Computed values

Au3Ga2Al in Pmmn
functional: DFT (r2SCAN)
states at the Fermi level: 0.28 per eV per atom